Computed values

Sr11(CN2)2N6 (P42/mnm) was studied in r²SCAN, where its r2SCAN gap without SOC equals 0.87 eV. InSnS2Br (P21/m) was studied in r²SCAN, where its r2SCAN gap without SOC equals 1.50 eV. Within r²SCAN, BaHf(AsO4)2 (C2/m) is found to have a r2SCAN gap without SOC of 4.90 eV. Within r²SCAN, Al(SeH)Se (Pma2) is found to have a r2SCAN gap without SOC of 3.37 eV. In(IO3)2(OH)·H2O (P-1) was studied in r²SCAN, where its r2SCAN gap without SOC equals 4.06 eV. Na2LiTaSe4 (P-42m) was studied in r²SCAN, where its r2SCAN gap without SOC equals 2.92 eV. Within r²SCAN, RbNaIn2Br4 (P2/m) is found to have a r2SCAN gap without SOC of 2.46 eV. Within r²SCAN, Zn2InVO6 (C2/c) is found to have a r2SCAN gap without SOC of 2.83 eV.